Simulation summary

We ran HSE06 on Nb3WSn2 (Amm2) and found that its lowest ω_opt(Γ) (< 0 if imaginary) is 102.2 cm-1.